DFT results

Compound  Space group  Case  Theory  Result
WCuAl  Imma  -  r2SCAN meta-GGA  mass density 11.39 g/cc; average nearest-neighbour interatomic distance 2.532 Å; a 4.774 Å; cell parameter along the b axis 4.957 Å; lattice parameter c 6.761 Å; mean bond length between the W site and its 16 nearest neighbours 2.868 Å
TiTaCo4Ag2  P-4m2  -  DFT (PBEsol)  mass density 10.95 g/cc; average nearest-neighbour interatomic distance 2.574 Å; a 3.640 Å; lattice parameter c 7.788 Å; mean bond length between the Ta site and its 12 nearest neighbours 2.640 Å
ZrMn6GaSn5  P-6m2  -  r2SCAN meta-GGA  mass density 7.484 g/cc; average nearest-neighbour interatomic distance 2.790 Å; a 5.549 Å; lattice parameter c 9.020 Å; average Sn-site bond length (first coordination sphere) 2.890 Å
CdRhTe  F-43m  -  DFT (PBEsol)  mass density 9.039 g/cc; average nearest-neighbour interatomic distance 2.735 Å; a 6.316 Å; mean bond length between the Cd site and its 4 nearest neighbours 2.735 Å
FeCo2Pt5  Amm2  -  r2SCAN meta-GGA  mass density 16.91 g/cc; average nearest-neighbour interatomic distance 2.659 Å
TiPtIn  P63/mmc  -  r2SCAN meta-GGA  mass density 11.39 g/cc; average nearest-neighbour interatomic distance 2.719 Å; a 4.623 Å; lattice parameter c 5.634 Å; mean bond length between the In site and its 11 nearest neighbours 2.886 Å
AgBGeSe4  I-4  -  HSE06 hybrid DFT  mass density 5.139 g/cc; average nearest-neighbour interatomic distance 2.194 Å; a 5.888 Å; lattice parameter c 9.453 Å; average Se-site bond length (first coordination sphere) 2.063 Å
HfVCSi  R3m  -  r2SCAN meta-GGA  mass density 8.220 g/cc; average nearest-neighbour interatomic distance 2.251 Å; a 3.131 Å; lattice parameter c 19.24 Å; mean bond length between the V site and its 3 nearest neighbours 2.083 Å
Hf2ReS5Te  Cm  -  r2SCAN+D3(BJ)  mass density 7.188 g/cc; average nearest-neighbour interatomic distance 2.472 Å; a 18.62 Å; cell parameter along the b axis 3.476 Å; lattice parameter c 5.939 Å; cell angle beta (conventional cell) 92.82 deg
MoMnFeZn  F-43m  -4.5% equibiaxial strain in (001)  DFT (PBEsol)  mass density 9.177 g/cc; average nearest-neighbour interatomic distance 2.533 Å; shortest Mn–neighbor distance in the first coordination shell 2.533 Å; distance from Mn to its farthest first-shell neighbor 2.533 Å; out-of-plane strain ε⊥ for the (001) orientation 11.30 %
SrAu2Ga2  P4/nmm  -  r2SCAN meta-GGA  mass density 9.649 g/cc; average nearest-neighbour interatomic distance 2.766 Å; a 4.514 Å; lattice parameter c 10.49 Å; average Ga-site bond length (first coordination sphere) 2.617 Å
Mo4PtNi  P2/m  -  r2SCAN meta-GGA  mass density 12.01 g/cc; average nearest-neighbour interatomic distance 2.605 Å; a 5.269 Å; cell parameter along the b axis 4.155 Å; lattice parameter c 8.227 Å; cell angle beta (conventional cell) 101.8 deg
LaGdBiO2  P4/mmm  -  DFT (PBEsol)  mass density 8.291 g/cc; average nearest-neighbour interatomic distance 2.544 Å; a 3.947 Å; lattice parameter c 13.81 Å; mean bond length between the Gd site and its 4 nearest neighbours 2.262 Å
CaMg5ZnCu  C2/c  -  r2SCAN meta-GGA  mass density 2.733 g/cc; average nearest-neighbour interatomic distance 2.777 Å; a 9.259 Å; cell parameter along the b axis 10.50 Å; lattice parameter c 8.075 Å; cell angle beta (conventional cell) 115.9 deg
Sc6YInAl4N12  Cm  -  r2SCAN meta-GGA  mass density 3.856 g/cc; average nearest-neighbour interatomic distance 2.002 Å; a 32.74 Å; cell parameter along the b axis 3.407 Å; lattice parameter c 5.882 Å; cell angle beta (conventional cell) 100.3 deg
AgCu3Sn3  I4mm  -  DFT (PBEsol)  mass density 8.638 g/cc; average nearest-neighbour interatomic distance 2.710 Å; average Sn-site bond length (first coordination sphere) 3.053 Å